formula; system; theory; remark; result
SiCl2 adsorbed on α-quartz SiO2(0001) with 9.7 geminal silanols per nm²; coverage 0.70 per nm², intact; r2SCAN+rVV10; -; "net atoms-in-molecules (Bader) charge on the adsorbate 0.03 e; vacuum energy level shift on adsorption 0.42 eV"
single Mo adatom on Mo(110) with O preadsorbed at 8.0 × 10¹⁴ atoms/cm²; lateral cell area: 1.12 nm²; rev-vdW-DF2; -; "net QTAIM charge on the adsorbate 0.50 e; ΔWF on adsorption -0.53 eV; largest harmonic frequency of the adsorbed species 235 cm⁻¹"
SiH2Cl2 adsorbed on Ru(0001), with a quarter layer of O in hcp hollows (2×2); coverage 0.99 per nm², intact; r2SCAN+rVV10; at best metastable, as a reacted form is lower in r2SCAN+rVV10; "net atoms-in-molecules (Bader) charge on the adsorbate 0.04 e; adsorbate-induced work-function shift, Δφ -0.36 eV"